First-principles data

Task: estimate the r2SCAN result for a neutral gallium antisite on the phosphorus site (GaP) (next to 1 Ga and 3 In) in In4Ga2P3Sb3 [#5] (supercell size: 24 atoms, reference: pure elements) (remark: doubtful).
Answer: defect formation energy 1.56 eV

Q: What does PET-MAD-S 1.6+D3(BJ) (machine-learned potential) give for InAl4As2Sb3 [#8]?
A: The shear modulus (Hill average) is 30.06 GPa, the Young's modulus (Hill average) is 76.56 GPa, the Poisson's ratio (Hill average) is 0.274, the Vickers hardness (empirical estimate) is 4.539 GPa, the longitudinal speed of sound in a polycrystal is 4.622 km/s and the transverse speed of sound in a polycrystal is 2.581 km/s.

Q: What does PBEsol give for SrScAs (100) [#139] (d_slab = 8.7 Å)?
A: The work function is 3.08 eV.

Q: What does HSE06 give for Ti2Ag (100) [#139] (d_slab = 5.8 Å)?
A: The density of states within about 0.2 eV of the Fermi level is 0.878 states/eV per atom.

Q: What does PET-OMat-S (machine-learned potential) give for Co2Cu5 [C2/m]?
A: The shear modulus (Hill average) is 59.20 GPa, the Young's modulus (Hill average) is 157.7 GPa, the Poisson's ratio (Hill average) is 0.332, the longitudinal speed of sound in a polycrystal is 5.120 km/s, the transverse speed of sound in a polycrystal is 2.569 km/s and the elastic Debye temperature is 379.8 K.

Task: estimate the TASK result for In12Ga3SiN14 [#82].
Answer: largest spin moment on one atom 0.180 μB

Q: What does PBEsol give for LaPdGa [#189]?
A: The lowest optical phonon at the zone centre (negative if imaginary) is 66.61 cm⁻¹.

Task: estimate the PBEsol result for Cd4MnS5 [#82].
Answer: calculated widest gap near the Fermi level 0.530 eV and calculated gap between filled and empty levels 0.530 eV